Computed values

We ran r2SCAN+rVV10 on an isolated Al adatom at an Ni-alloyed B-type step edge on Al(111) (Ni in alternate edge sites) (remark: this method missed its lab check on barriers; the adatom is metastable, as it's lower once it enters or rearranges the surface; a lower route may have been missed; probably depends on the cell's size; the clean slab's structure differs between functionals; the added element's arrangement is assumed) and found that its barrier for descending the step by a hop, from its upper edge is 0.189 eV and its barrier for descending the step by exchange, from its upper edge is 0.189 eV.